DFT results

Pd4Zr3 (space group R-3), In at the Pd position (site 2 of 3), 1 in 16 by MACE-MPA-0 (machine-learned potential) → substitutional energy 0.69 eV
AlGa2Ni6Y6 (space group Immm) by BEEF-vdW → DOS near EF (about ±0.4 eV) 0.787 states/eV per atom